First-principles data

We ran DD-PBE0 on HSE06 geometries on the (S_N + O_N) complex in wurtzite aluminium nitride in #186 (charge +1, spin 1/2, about C1 symmetry, nucleus: Al with 2 N at 1.86 to 1.87 Å, 1 O at 1.97 Å and 1 S at 2.28 Å, with the most spin) (remark: this charge is never the stable one; the sign means little, as η is near 1) and found that its quadrupole coupling constant C_Q(²⁷Al) is -8.83 MHz.
When the (V_O + Ga_Al) complex in sapphire (aluminum(III) oxide) (charge +1, spin 1/2, about C1 symmetry, nucleus: Al with 5 O at 1.78 to 1.96 Å, 2.88 Å from the atom with the most spin) is calculated with r2SCAN on HSE06 geometries (remark: this charge is never the stable one), the quadrupole coupling constant C_Q(²⁷Al) is 5.28 MHz and the Voronoi spin population of the atom is 0.074 electrons.